DFT results

formula; space group; case; method; result
ordered Si0.5Ge0.5; P2_1/m; under biaxial strain of -1.2% in the (001) plane; PBE; "longest Si–X distance (X = first-shell neighbor) 2.430 Å; out-of-plane strain normal to (001) 0.575 %"
C54 titanium disilicide; Fddd; under biaxial strain of +1% in the (001) plane; PBE; "longest Si–X distance (X = first-shell neighbor) 2.830 Å; out-of-plane strain normal to (001) -0.244 %"
titanium orthosilicate; Cmmm; [001] axis strained uniaxially by -1%; PBE; "longest Si–X distance (X = first-shell neighbor) 1.835 Å; average Poisson strain 0.315 %"
SiBr4; P21/c; +1.5% biaxial strain in the (100) plane; r2SCAN+D3(BJ); "longest Si–X distance (X = first-shell neighbor) 2.197 Å; out-of-plane strain normal to (100) -0.725 %"
InHfBaSi2; Cmmm; pressurized to 1 GPa; PBE; "longest Si–X distance (X = first-shell neighbor) 2.814 Å; (V − V0)/V0 -1.747 %"
ordered Ge1.5Si1.5N4; C2; under biaxial strain of -1% in the (010) plane; PBE; "longest Si–X distance (X = first-shell neighbor) 1.768 Å; out-of-plane strain normal to (010) 1.061 %"
Cs2SiP2; Ibam; [010] axis strained uniaxially by -0.5%; PBEsol; "longest Si–X distance (X = first-shell neighbor) 2.280 Å; average Poisson strain 0.107 %"
Ge3Si11; Imm2; [100] axis strained uniaxially by -1.5%; PBEsol; "longest Si–X distance (X = first-shell neighbor) 2.389 Å; average Poisson strain 0.317 %"
MnP-type nickel monosilicide; -; under biaxial strain of +2% in the (001) plane; PBE; "longest Si–X distance (X = first-shell neighbor) 2.722 Å; out-of-plane strain normal to (001) -1.769 %"
SnSi2CGe2; Cm; under biaxial strain of +2.4% in the (001) plane; r²SCAN; "longest Si–X distance (X = first-shell neighbor) 2.114 Å; out-of-plane strain normal to (001) -1.399 %"
ordered Si0.5Sn0.5; C2/c; under biaxial strain of -0.5% in the (001) plane; PBE; "longest Si–X distance (X = first-shell neighbor) 2.625 Å; out-of-plane strain normal to (001) 0.427 %"
HfZrSiO6; P2; [010] axis strained uniaxially by +1.5%; PBEsol; "longest Si–X distance (X = first-shell neighbor) 1.632 Å; average Poisson strain -0.661 %"
ordered W0.75Mo0.25Si2; C2/m; [010] axis strained uniaxially by +1.5%; PBEsol; "longest Si–X distance (X = first-shell neighbor) 2.637 Å; average Poisson strain -0.279 %"
ordered Ge0.25Si0.75O2; C2; under biaxial strain of -0.8% in the (001) plane; LDA; "longest Si–X distance (X = first-shell neighbor) 1.620 Å; out-of-plane strain normal to (001) -0.088 %"
ordered Ge0.3Si0.7; Cm; [100] axis strained uniaxially by +1.2%; PBE; "longest Si–X distance (X = first-shell neighbor) 2.449 Å; average Poisson strain -0.214 %"
ordered Mo5Ge1.5Si1.5; Fmm2; [100] axis strained uniaxially by -1.2%; PBE; "longest Si–X distance (X = first-shell neighbor) 2.797 Å; average Poisson strain 0.307 %"
GeSi3; P2/m; -1% uniaxial strain along [100]; PBE; "longest Si–X distance (X = first-shell neighbor) 2.423 Å; average Poisson strain 0.140 %"
SiGe3N4O2; P1; +1.6% uniaxial strain along [010]; PBE; "longest Si–X distance (X = first-shell neighbor) 1.753 Å; average Poisson strain -0.390 %"
TiSi2O6; C222; under biaxial strain of +3% in the (001) plane; PBE; "longest Si–X distance (X = first-shell neighbor) 1.649 Å; out-of-plane strain normal to (001) -3.858 %"
MoWGeSi3; Amm2; under biaxial strain of -0.5% in the (100) plane; PBEsol; "longest Si–X distance (X = first-shell neighbor) 2.682 Å; out-of-plane strain normal to (100) 0.177 %"
ordered Ge0.5Si0.5O2; P2_1/c; under biaxial strain of +1.2% in the (010) plane; PBE; "longest Si–X distance (X = first-shell neighbor) 1.872 Å; out-of-plane strain normal to (010) -1.151 %"
orthorhombic tridymite (silicon(IV) oxide); C222_1; under biaxial strain of +0.75% in the (001) plane; PBEsol; "longest Si–X distance (X = first-shell neighbor) 1.621 Å; out-of-plane strain normal to (001) 0.070 %"